Calculated properties

Sr2ZnPAs (P21/m) / r2SCAN / formation enthalpy -1.1 eV atom⁻¹
Ge2Si2TaTi3 (No. 47) / HSE06 (remark: doubtful: it includes the strain energy of another functional's geometry) / formation enthalpy -0.4 eV atom⁻¹
Hf4N4At3Br (Fmm2) / PET-MAD-S 1.6+D3(BJ) (machine-learned potential) / formation enthalpy -1.7 eV atom⁻¹
Ni3CuSi2 (P6/mmm) / LDA / formation enthalpy -0.3 eV atom⁻¹
Ta2VW3 (No. 123) / PBEsol / formation enthalpy -0.1 eV atom⁻¹
Ba4OP2 (No. 64) / MACE-MPA-0 (machine-learned potential) / formation enthalpy -1.5 eV atom⁻¹
TaB4 (P63/mmc) / LDA / formation enthalpy -0.3 eV atom⁻¹
Cu2MgSr (No. 194) / PET-OMat-S (machine-learned potential) / formation enthalpy -0.1 eV atom⁻¹
C3FLa2LiO9 (No. 187) / PBEsol / formation enthalpy -2.4 eV atom⁻¹
Ge2PbSi (No. 12) / r2SCAN+rVV10 / formation enthalpy 0.2 eV atom⁻¹
AlIn3N2P2 (No. 38) / MS1 / formation enthalpy -0.1 eV atom⁻¹
BiBr6RbSr (No. 149) / r2SCAN / formation enthalpy -1.8 eV atom⁻¹